## monoclinic Mo1 O5 Te1 [P2_1, monoclinic]
r2SCAN+rVV10 results
calculated density: 4.84 g cm⁻³
energy above the convex hull of competing phases: 36 meV per atom
cohesive energy per atom: 4.89 eV/atom

## tetragonal CsAuBr3 perovskite [I4/mmm]
r2SCAN+rVV10 with independent particles and HSE06's gap, where absorption reaches 1 per μm results
remark: by direct transitions alone, 0.05 eV above the indirect gap
photon energy at which the absorption coefficient reaches 1 μm⁻¹: 0.79 eV

## tetragonal B2 Ca1 O4 [I-4, tetragonal]
r²SCAN results
frequency of the strongest IR mode between 770 and 1250 cm⁻¹: 847 cm^-1
integrated molar absorption coefficient of the strongest IR line from 770 to 1250 cm⁻¹: 1787 km/mol per formula unit
summed intensity of all IR-active modes within 770–1250 cm⁻¹ per unit volume: 64.53 km/mol per Å³

## hexagonal Bi2 Zn1 Zr6 [P-62m, hexagonal]
r²SCAN results
electrical resistivity due to phonon scattering at room temperature in the direction of highest conductivity, calculated with r²SCAN: 21.34 μΩ·cm

## monoclinic Li4 O3 Zn1 [C2, monoclinic]
r²SCAN results
formation enthalpy: -1.9 eV/atom

## GeSi [P63mc]
r²SCAN results
smallest principal value of the conduction-band effective mass tensor: 0.24 m_e
maximum directional electron effective mass: 0.67 m_e
electron density-of-states effective mass: 1.74 m_e
splitting between the lowest and next conduction bands at the conduction band minimum: 0.35 eV
minimum CB to CB+1 separation ΔE_min around the CBM: 0.00 eV
minimum eigenvalue of the hole effective-mass tensor: 0.37 m_e

## trigonal Sn2 Te1 [P-3m1, trigonal], no spin
r²SCAN results
volume: 30 Å^3/atom

## rhombohedral Cl1 Sb2 Se1 [R-3m, rhombohedral]
r2SCAN+rVV10 results
calculated electronic band gap: 0.0 eV

## SrCaInN [P4/nmm]
r2SCAN+rVV10, for the best-conducting or the mean polarisation results
remark: above a zero of ε1 at 1.43 eV that is too damped to count
lowest plasmon energy (best-conducting or mean polarization): 10.03 eV

## K2TeO3 [P21/c]
r2SCAN+rVV10 results
calculated minimum direct energy gap: 4.20 eV

## tetragonal Ag1 Cr2 O8 Y1 [I-4, tetragonal]
r²SCAN results
volume: 12 Å^3/atom

## orthorhombic B2 V2 Zn1 [Cmmm, orthorhombic]
r²SCAN results
calculated density: 6.28 g cm⁻³
cohesive energy per atom: 5.19 eV/atom
DOS at E_F: 0.556 per eV per atom

## tetragonal Li1 Sb1 [P4/mmm, tetragonal]
r2SCAN+rVV10 results
formation enthalpy: -0.4 eV/atom

## orthorhombic I2 Sr1 [Pnma, orthorhombic]
the Bethe-Salpeter equation (on r2SCAN's bands) results
Bethe-Salpeter binding energy E_b of the first singlet exciton: 0.518 eV
E(S_1) − E(T_1): 135.5 meV

## orthorhombic F1 H1 O2 Te1 [P2_12_12_1, orthorhombic]
r2SCAN+D4 results
volume: 13 Å^3/atom

## Na2SO4-V
r²SCAN results
calculated minimum direct energy gap: 5.97 eV

## tetragonal F6 Mg1 [I4/mmm, tetragonal]
r²SCAN results
formation enthalpy: -1.5 eV/atom

## LiScS2 [R-3m]
r2SCAN+rVV10 results
static ε_r: 18

## monoclinic I1 Sb1 [C2/m, monoclinic]
r²SCAN results
calculated Kane energy at the minimum direct band gap: 1.39 eV

## rhombohedral Cs1 F3 Ra1 [R3c, rhombohedral]
r²SCAN results
calculated density: 5.22 g cm⁻³
energy above the convex hull of competing phases: 71 meV per atom
cohesive energy per atom: 4.47 eV/atom

## tetragonal ordered Hg0.5Cd0.5Se2C2N2 [I-4, tetragonal]
HSE results
calculated electronic band gap: 3.2 eV

## orthorhombic Bi1 Cd2 O6 V1 [Cmc2_1, orthorhombic]
r²SCAN results
formation enthalpy: -1.8 eV/atom

## hexagonal Be1 H2 Si3 Th3 [P-62m, hexagonal]
r²SCAN results
total magnetic moment per atom: 0.0 μ_B/atom

## orthorhombic Al1 Br1 I2 [Cmc2_1, orthorhombic]
r2SCAN+D4 results
total magnetic moment per atom: 0.0 μ_B/atom